Simulation summary

Task: estimate the PBE result for TiBiFe2O6 (R3).
Answer: DOS near EF (about ±0.2 eV) 0.710 states/eV per atom and highest spin moment of any atom 3.772 μB

Q: What does PBE give for Re2AuGa (P4/mmm)?
A: The calculated VBM–CBM gap is 0.00 eV.